Computed values

| compound | symmetry | functional | remark | mixing energy relative to Ba2SiSe4 and Ba2SiS4 in the P21/m structure [meV atom⁻¹] |
|---|---|---|---|---|
| Ba4Si2Se7S | Pm, #6 | rev-vdW-DF2 | doubtful: it includes the strain energy of another functional's geometry | 4.211 |